Simulation summary

beta-gallium oxide in C2/m, no. 12, Mg_{Ga}-V_{Ga} complex, 4-fold O-coordinated Ga site (mean distance 1.84 Å) and 4-fold O-coordinated Ga site (mean distance 1.84 Å), total magnetic moment 1 μB for q = +1 and 2 μB for q = 0, metastable configuration for q = 0; HSE (remark: the same atoms are lower as another defect; one charge is never the lowest (negative U); the pair isn't bound at some charges); (+1/0) CTL above the VBM 1.69 eV; (+1/0) CTL below the CBM 2.52 eV